Calculated properties

A free-standing 0.63 nm thick (110) film of RuAl (space group Pm-3m) (3 atomic layers, with 7.9 H atoms/nm² adsorbed in an ordered layer on the top face) was studied in r²SCAN (remark: this method missed its lab check on elements' work functions; magnetic here, unlike the bulk, perhaps spuriously), where its mean work function φ (upper and lower surfaces) equals 4.84 eV. Sc- and Nb-codoped o-ZrO2 (Pca2₁), Sc at 3.12% and Nb at 3.12% of the cation sublattice (stress-free, one quasi-random Zr30ScNbO64 cell) was studied in r²SCAN, where its εr^S (static, mean) equals 26.3, its static k value along the long a-axis at fixed strain equals 22.2, its clamped static relative permittivity along b equals 28.5 and its static dielectric constant along the polar c axis at fixed strain equals 28.3. The band of the O-H stretch of weakly hydrogen-bonded OH bonded to two Hf (2 modes per cell) at the reacting site after the step O-H* + HfCl4 → O-HfCl3* + HCl on hydroxylated monoclinic HfO2(001), with 7.6 bridging OH per nm² (1.1 nm² cell) was studied in PBEsol (remark: not checked against measurements; the product may have lower forms), where its IR band intensity per simulation cell (electric field along the surface normal) equals 80 km/mol. An Ag(Ta) center in B-ditantalum pentoxide (space group C2/c, monoclinic) was studied in HSE06 (remark: a further charge may be stable), where its lowest stable net charge equals -4 e. A C atom (in C5H3F6O2; bonded to 3 F and C; one of 2 alike) of reacted hexafluoroacetylacetone (enol) (turned into C5H3F6O2 (with H from the slab, on Si)) on Si0.5Ge0.5(100)-2×1 with 1 ML of H (one on every dimer atom) (coverage 0.82 per nm²) was studied in r2SCAN on r2SCAN+rVV10 geometries (remark: one random arrangement of the alloy; other products may be lower), where its Bader atomic charge q(C) in the electronic ground state equals 1.86 e, its Bader atomic charge q(C) in the core-hole final state, hole charge counted equals 0.84 e, its adsorbate Bader electron gain in the core-hole state (overstates charge transfer) equals 0.08 and its max–min spread in initial-state C 1s chemical shifts among like atoms equals 0.16 eV. Within PBEsol on rescaled r2SCAN geometries, a freestanding 0.7 nm thick membrane with (10-10) surface orientation, made of hexagonal Ru (elemental ruthenium) (space group P6_3/mmc, hexagonal) (6 atomic layers, both faces Ru-terminated and cut 0.78 Å above the next layer, with 8.7 H atoms/nm² adsorbed in an ordered layer on the top face) (remark: functionals differ widely on its moments) is found to have a maximum atomic magnetic moment of 0.00 μ_B. the gas-phase reaction Mo(EtCp)2H2 + NH3 → Mo(EtCp)2H(NH2) + H2 was studied in r2SCAN-D4//PBE0-D3(BJ) (remark: not checked against measurements), where its reaction enthalpy change, ΔH_rxn (298 K) equals 53.0 kJ mol⁻¹. Within B2GP-PLYP-D3(BJ)//ωB97X-D3(BJ), the splitting of a free GeF2Br2 molecule into neutral GeFBr2 and F fragments (remark: not checked against measurements) is found to have a BDE(0 K) of 5.05 eV.